DFT-PBEsol run on HfGa2-type TiAl₂(001) slab, 6.0 Å thick finished: theoretical energy gap = 0.0 eV
DFT-PBEsol run on Co₂Sn₃(0001) slab in P6₃/mmc, 18.9 Å thick finished: γ_surf = 0.9 J/m²